First-principles data

Hf4Nb2Sn3C3 (C2/c, monoclinic) by r²SCAN -> mean energy of the filled tin 5p states measured from the Fermi level -3.63 eV, 2p-projected electron count per C site in the occupied bands 3.3, mean energy of the filled carbon 2p states measured from the Fermi level -4.23 eV
Y6Ge2TeS3 (C2/m) by r²SCAN -> mean energy of the filled tellurium 5s states measured from the Fermi level -12.63 eV, 5p-projected electron count per Te site in the occupied bands 4.5, mean energy of the filled tellurium 5p states measured from the Fermi level -4.21 eV, 3p-projected electron count per S site in the occupied bands 4.7, mean energy of the filled sulfur 3p states measured from the Fermi level -4.99 eV
Y6AsS5 (C2/m, monoclinic) by r²SCAN -> mean energy of the filled sulfur 3p states measured from the Fermi level -5.54 eV
Y6As3PS2 (C2/m, monoclinic) by r²SCAN -> mean energy of the filled phosphorus 3p states measured from the Fermi level -3.22 eV, 3p-projected electron count per S site in the occupied bands 4.7, mean energy of the filled sulfur 3p states measured from the Fermi level -5.13 eV
Ga4Bi3As (P-43m, cubic) by r2SCAN+rVV10 -> mean energy of the filled bismuth 6p states measured from the Fermi level -2.91 eV, 4s-projected electron count per As site in the occupied bands 1.5, mean energy of the filled arsenic 4s states measured from the Fermi level -11.55 eV, 4p-projected electron count per As site in the occupied bands 3.5, mean energy of the filled arsenic 4p states measured from the Fermi level -3.67 eV
Y6Sb2AsSe3 (C2/m, monoclinic) by r2SCAN+rVV10 -> mean energy of the filled arsenic 4s states measured from the Fermi level -11.51 eV, 4p-projected electron count per As site in the occupied bands 3.9, mean energy of the filled arsenic 4p states measured from the Fermi level -3.40 eV, 4p-projected electron count per Se site in the occupied bands 4.7, mean energy of the filled selenium 4p states measured from the Fermi level -5.00 eV
InZrTe2 (R3m, rhombohedral) by r2SCAN+rVV10 -> mean energy of the filled tellurium 5s states measured from the Fermi level -11.82 eV, 5p-projected electron count per Te site in the occupied bands 4.4, mean energy of the filled tellurium 5p states measured from the Fermi level -3.43 eV
La2YMgC (P4/mmm, tetragonal) by r²SCAN -> mean energy of the filled carbon 2p states measured from the Fermi level -1.66 eV